Computed values

Task: estimate the rev-vdW-DF2 result for Co(tmeda)Cl2 adsorbed on Si-terminated CoSi2(111) precovered with 6.1 Co per nm² (1.49 nm² cell, tmeda: tetramethylethylenediamine) (remark: an adsorbed state may be short-lived).
Answer: carbon–carbon bond length in the adsorbate 1.51 Å and longest cobalt-chlorine bond length in the adsorbate 2.60 Å